{"formula": "NaHgAsS₃", "sg": "#9", "xc": "PBE", "remark": "doubtful", "conventional-cell β [°]": 113.0}